According to r²SCAN+rVV10, the reaction MoF5* + H2 → MoHF4* + HF on copper native-oxide model Cu2O(100) (5.6 bridging OH nm⁻²) with the O-MoF5* formed by O-H* + MoF6 → O-MoF5* + HF (1.43 nm² cell) (remark: other bonds change too; the precursor's own reaction is doubtful) has a r(Mo–H) for the bond formed, product structure of 1.70 Å.
According to r²SCAN+rVV10, the reaction MoH2(C5H5)* + H2 → MoH3* + CpH on amorphous Si3N4 with 4.3 NH2 and 4.3 NH per nm², carrying the product of N-H* + MoCp2H2 → N-MoH2(C5H5)* + CpH (1.16 nm² cell) (remark: its edge-sharing tetrahedra may be unusually reactive; one patch of a glass that a learned potential made; the slab has a lower form) has a r(Mo–H) for the bond formed, product structure of 1.69 Å.
According to r²SCAN+rVV10, the reaction Mo(NtBu)2(NMe2)* + H2 → MoH(NtBu)2* + HNMe2 on wurtzite CoO(0001) with 5.7 bridging OH per nm² (a model of cobalt's native oxide), carrying the product of O-H* + Mo(NtBu)2(NMe2)2 → O-Mo(NtBu)2(NMe2)* + HNMe2 (1.40 nm² cell) (remark: the reference surface relaxed to a lower form) has a r(Mo–H) for the bond formed, product structure of 1.72 Å.
According to r²SCAN+rVV10, the reaction Mo(cht)(CO)2* + H2 → Mo(cht)(CO)(H2)* + CO on Si(100)-(2×1), with one H on each dimer atom, carrying the product of Mo(cht)(CO)3 → Mo(cht)(CO)2* + CO (1.18 nm² cell) has a r(Mo–H) for the bond formed, product structure of 1.82 Å.
At the r²SCAN+rVV10 level, the reaction MoH(C5H5)2* + H2 → MoH2(C5H5)* + CpH on amorphous HfO2 (6.7 OH per nm²) after chemisorption of molybdenocene dihydride (MoCp2H2) as O-MoH(C5H5)2* at O-H* sites with release of H2 (1.19 nm² cell) (remark: one patch of a glass that a learned potential made; the reference surface relaxed to a lower form) shows a r(Mo–H) for the bond formed, product structure of 1.68 Å.
According to r²SCAN+rVV10, the reaction MoOF3* + H2 → MoHOF2* + HF on TiN(111) with 1 ML of O in the next N positions and H on 1/3 of the O, holding the O-MoOF3* left by O-H* + MoOF4 → O-MoOF3* + HF (0.93 nm² cell) (remark: the reference surface relaxed to a lower form) has a r(Mo–H) for the bond formed, product structure of 1.69 Å.
According to r²SCAN+rVV10, the reaction Mo(C6H6)(C6H6·H)* + H2 → MoH(C6H6)* + C6H6·H2 on methylated amorphous SiO2 (a model of SiOCH), with 2.8 Si-CH3 and 1.4 OH per nm², carrying the product of O-H* + Mo(C6H6)2 → O-Mo(C6H6)(C6H6·H)* (1.45 nm² cell) (remark: one patch of a glass that a learned potential made; the slab may have a lower form) has a r(Mo–H) for the bond formed, product structure of 1.70 Å.
According to r²SCAN+rVV10, the reaction MoO2Br* + H2 → MoHO2* + HBr on disordered RuO2 layer on Ru(0001), with 3.8 OH per nm² (a model of ruthenium's native oxide), carrying the product of O-H* + MoO2Br2 → O-MoO2Br* + HBr (1.57 nm² cell) (remark: one patch of a glass that a learned potential made) has a r(Mo–H) for the bond formed, product structure of 1.71 Å.
According to r²SCAN+rVV10, the reaction MoOF3* + H2 → MoHOF2* + HF on a-Al2O3 (7.2 OH/nm²) bearing O-MoOF3* from O-H* + MoOF4 → O-MoOF3* + HF (1.11 nm² cell) (remark: one patch of a glass that a learned potential made; the slab has a lower form) has a r(Mo–H) for the bond formed, product structure of 1.71 Å.